rev-vdW-DF2 gives N diffusion toward the bulk at the Pt(111) surface (5 N adatoms per cell (10.6 per nm²), the least tightly bound one going from its lowest-energy adsorbed state to its lowest-energy absorbed state up to 2.15 Å deep, the rest staying on the surface) (remark: not checked against measurements; metastable, as a structure with two adatoms bonded lies lower) a ZPE-uncorrected overall barrier of 1.56 eV, a change in the energy barrier on including zero-point energy of -0.02 eV and a pre-exponential factor k0 of the rate coefficient at 300 °C of 7.4e+12 s⁻¹.
HSE06 ΔSCF predicts that a Si atom (bonded to 4 O at 1.58 to 1.81 Å; 3.9 Å from the defect's centre; 3.0 Å into the amorphous SiO2 from the interface) at an O vacancy (charge +1; spin moment 1 μB; 4.6 Å into the amorphous SiO2 from the interface) in a stack of SiO2 on 4H-SiC(1-100) (remark: atoms' shifts narrowly missed their lab check; one small model of the interface; the mean of any spin-split line; atoms move off their sites; the frozen core made Si's shifts 12% too large in test molecules; includes this model's interface dipole; not converged with the cell's size) has a Si 2p core-level shift relative to the mean binding energy inside defect-free 4H-SiC of 3.56 eV.